Computed values

tetragonal ScHg2CuSe4 (I-4, no. 82) was studied in DFT (PBEsol), where its polycrystalline shear modulus in the Voigt-Reuss-Hill approximation equals 11.58 GPa, its E_VRH equals 32.57 GPa, its elastic tensor component C11 equals 66.62 GPa, its elastic tensor component C12 equals 54.47 GPa and its elastic tensor component C13 equals 53.03 GPa.
Within DFT (PBEsol), tetragonal Lu2NBi (P4/nmm, no. 129) (in the unit cell of La2NBi) is found to have a density of states within about 0.2 eV of the Fermi energy of 0.115 states/eV per atom.
InAl3Sb2P2 (P3m1) (+0.5% uniaxial strain along [1-100]) was studied in DD-RSH-CAM, where its calculated bandgap energy equals 0.75 eV.
Within DFT (PBEsol), tetragonal AlGaY2N4 (I-4, no. 82) (remark: doubtful) is found to have an electron effective mass of 0.65 m_e.